Within r2SCAN+rVV10, CrO3 (chromium(VI) oxide) [Ama2] is found to have a c-axis hole effective mass of 1.3 m0 and a m_h* along b of 2.6 m0.
zinc manganese fluoride (Zn2MnF6) [R3] was studied in r2SCAN+U, where its m* of holes parallel to the (001) plane equals 5.5 m0 and its c-axis hole effective mass equals 5.1 m0.
TlV2O4(IO3)3 [Ima2] was studied in DFT (r2SCAN), where its c-axis hole effective mass equals 0.75 m0, its hole effective mass along [100] equals 9.2 m0 and its m_h* along b equals 13 m0.
Within r2SCAN+rVV10, C5H8AgBrN2 [C2/m] is found to have a m_h* along b of 0.55 m0, a hole effective mass at 18° from [10−1] of 2.5 m0 and a hole effective mass at 18° from [101] of 8.8 m0.